First-principles data

Pt$_{2}$CuAl$_{4}$ (C2/m) was studied in HSEsol, where its density of states within about 0.2 eV of the Fermi level equals 0.236 states/eV per atom.
FeAu$_{3}$Cu (C2/c) was studied in PBEsol, where its density of states within about 0.2 eV of the Fermi level equals 0.597 states/eV per atom, its spin polarisation near the Fermi level equals -49.58 % and its largest spin moment on one atom equals 3.072 μB.
ZrNi$_{3}$Ge$_{4}$ (Pm) was studied in vdW-DF2, where its density of states within about 0.2 eV of the Fermi level equals 0.483 states/eV per atom.
Hf$_{2}$VTe$_{6}$ (C2/m) was studied in r²SCAN+D3(BJ), where its density of states within about 0.2 eV of the Fermi level equals 0.334 states/eV per atom, its spin polarisation near the Fermi level equals 47.45 % and its largest spin moment on one atom equals 1.726 μB.
Within r2SCAN, La$_{4}$SnPTe$_{2}$ (P2/m) is found to have a density of states within about 0.2 eV of the Fermi level of 0.325 states/eV per atom.
Ta$_{4}$Co$_{3}$ (P6/mmm) was studied in WC, where its density of states within about 0.2 eV of the Fermi level equals 0.967 states/eV per atom.
CrCoPt$_{2}$ (P4/mmm) (+4.5% (001) biaxial strain) was studied in r²SCAN+SOC, where its density of states within about 0.2 eV of the Fermi level equals 1.202 states/eV per atom, its largest spin moment on one atom equals 3.089 μB and its largest orbital moment on one atom, in size equals 0.069 μB.
Within WC, sudburyite (palladium antimonide) is found to have a density of states within about 0.2 eV of the Fermi level of 0.469 states/eV per atom and a mean Fermi velocity of 7.606 10⁵ m/s.
Within MVS, Sc$_{4}$NiPt$_{2}$Au (R$\bar{3}$m) is found to have a density of states within about 0.2 eV of the Fermi level of 0.620 states/eV per atom.
Within HISS, Ta$_{5}$Pt (C2/m) is found to have a density of states within about 0.2 eV of the Fermi level of 0.436 states/eV per atom.
Within PBEsol, Y5ScIn2O2 (Amm2) is found to have a density of states within about 0.2 eV of the Fermi level of 0.759 states/eV per atom.
Within PBEsol, Pd$_{3}$Al (Pm$\bar{3}$m) is found to have a density of states within about 0.2 eV of the Fermi level of 0.804 states/eV per atom, a mean Fermi velocity of 3.524 10⁵ m/s, a shear modulus (Hill average) of 63.63 GPa, a Young's modulus (Hill average) of 171.9 GPa, an elastic constant C11 of 237.1 GPa and an elastic constant C12 of 168.8 GPa.
TiZrVTe$_{6}$ (Cm) (in the unit cell of HfZrVTe$_{6}$) was studied in HSE06, where its density of states within about 0.2 eV of the Fermi level equals 0.193 states/eV per atom, its spin polarisation near the Fermi level equals 7.79 % and its largest spin moment on one atom equals 2.004 μB.
Within LDA, hafnium triselenide (P2$_{1}$/m) is found to have a density of states within about 0.2 eV of the Fermi level of 0.211 states/eV per atom.
Within AM05, cubic perovskite SrTaO$_{3}$ (+4.5% (110) biaxial strain) is found to have a density of states within about 0.2 eV of the Fermi level of 0.242 states/eV per atom, an energy relative to the unstrained cell of 43.60 meV/atom and a mean in-plane stress, positive in tension of 11.73 GPa.
Nb$_{3}$Se$_{2}$ (I4/mmm) was studied in SOGGA, where its density of states within about 0.2 eV of the Fermi level equals 0.443 states/eV per atom.
Within r²SCAN+rVV10, SnWSSe3 (Pm) is found to have a density of states within about 0.2 eV of the Fermi level of 0.231 states/eV per atom.
AgCdSeF (P4/nmm) (on the lattice of AgPbSeF) was studied in r2SCAN, where its density of states within about 0.2 eV of the Fermi level equals 0.152 states/eV per atom.
Within MS2, SrNbF$_{6}$ (Fm$\bar{3}$m) (remark: doubtful: the average over energy may be far from the value at the Fermi level itself, and can even change the other way) is found to have a density of states within about 0.2 eV of the Fermi level of 1.819 states/eV per atom.
molybdenum iron boride (P4/mbm) ((110) biaxial strain, ε$_{∥}$ = +2.4%, ε$_{⊥}$ = 0) was studied in PBEsol, where its density of states within about 0.2 eV of the Fermi level equals 0.564 states/eV per atom, its spin polarisation near the Fermi level equals -31.94 %, its largest spin moment on one atom equals 1.713 μB, its energy relative to the unstrained cell equals 25.79 meV/atom and its mean in-plane stress, positive in tension equals 15.96 GPa.
Au$_{4}$Ag$_{4}$Sn (I4/mmm) was studied in PBEsol, where its density of states within about 0.2 eV of the Fermi level equals 0.271 states/eV per atom.
Within PBEsol, Zr2Mo2CrC5 (R3m) (-1% uniaxial strain along [0001]) is found to have a density of states within about 0.2 eV of the Fermi level of 0.422 states/eV per atom, a spin polarisation near the Fermi level of 29.96 %, a largest spin moment on one atom of 1.519 μB, an energy relative to the unstrained cell of 1.237 meV/atom and a uniaxial stress, positive in tension of -3.570 GPa.
Co$_{4}$Al$_{3}$ (I4/mmm) was studied in PBEsol, where its density of states within about 0.2 eV of the Fermi level equals 1.046 states/eV per atom, its spin polarisation near the Fermi level equals -55.73 % and its largest spin moment on one atom equals 1.262 μB.
Within r2SCAN, VAu$_{5}$Ag$_{2}$ (I4/mmm) is found to have a density of states within about 0.2 eV of the Fermi level of 0.495 states/eV per atom, a spin polarisation near the Fermi level of 37.57 % and a largest spin moment on one atom of 2.550 μB.